According to LAK on r²SCAN geometries, an O atom (bonded to 2 In and 1 Ga at 1.81 to 2.28 Å) in amorphous In-Ga-Zn oxide (In:Ga:Zn = 3:2:1) (defect-free, quenched sample 2) (remark: such values missed their lab check; a learned potential made the glass) has a C_Q(¹⁷O) of 4.71 MHz. According to CCSD(T)//ωB97X-D3(BJ), the gas-phase dissociative ionization e⁻ + Re(OH) → Re⁺ + OH + 2 e⁻ (remark: not checked against measurements; includes a large, rough spin-orbit shift) has a minimum energy thermochemically required for the reaction at 0 K of 11.13 eV. According to rev-vdW-DF2, L12 NbZn3 has a phonon cutoff frequency ν_max, excluding LO–TO splitting of 257 cm^-1, a zero-point vibrational energy of 0.030 eV per atom and a vibrational entropy S_vib(298 K), per mol f.u. of 132.9 J/(mol K). According to PBE0-D3(BJ)//ωB97X-D3(BJ), the gas-phase ion-pair formation e⁻ + SiMe(SiH3) → Si(SiH3)⁺ + CH3⁻ + e⁻ (remark: not checked against measurements) has a minimum energy thermochemically required for the reaction at 0 K of 10.81 eV.